Computed values

* Hf2BBi in P6_3/mmc: r2SCAN+rVV10 elongation of the equilibrium shape 1, flatness of the equilibrium shape 1.183, share of the equilibrium shape on its main form of face 30 %, mean surface energy of the equilibrium shape 1.69 J/m², formation energy of a 5 nm particle -0.330 eV per atom, sphericity of the equilibrium shape 0.94